Computed values

| Formula | Symmetry | Case | Functional | Remark | Result |
|---|---|---|---|---|---|
| rhombohedral BiSbTe3 | R3m | - | PBE+D3(BJ) | - | cell volume per atom 32.3 A^3/atom |
| cubic perovskite cesium cadmium fluoride | Pm-3m | O-for-F substitution (O_F), 16.7% O doping | HSEsol | - | calculated maximum gap around the Fermi energy 2.424 eV; calculated energy separation between the highest filled and lowest empty states 1.277 eV; net spin magnetization integrated over the cell 1 Bohr magnetons; maximum site-projected spin moment 0.781 Bohr magnetons |
| hexagonal MgFeB4 (11-20) surface | P6/mmm | 6.0 Å slab | GGA-PBE | - | surface energy σ 1.83 J/m2 |
| rhombohedral MgZn4S5 (11-20) surface | R3m | 5.8 Å slab | r2SCAN+rVV10 | - | IP 6.35 eV |
| rhombohedral B2AsSb | R3m | neutral B self-interstitial (B_i), supercell size: 28 atoms, reference: pure elements | revPBE+D3(BJ) | doubtful: it includes the strain energy of another functional's geometry | E_f 3.08 eV |
| rhombohedral In5P4As | R3m | - | AM05 | doubtful: it includes the strain energy of another functional's geometry | E_form -0.21 eV atom⁻¹ |
| 2H-WSSe | - | nanosheet, layer number N = 1 | PBE+D3(BJ) | - | cleaving energy 0.59 J/m2 |
| orthorhombic NbMo3S8 | Pmm2 | In-for-Mo substitution (In_Mo) (site 1 of 3), 1 of 6 replaced | DFT-LDA | doubtful | DOS within ~0.4 eV of EF 0.501 states/eV per atom |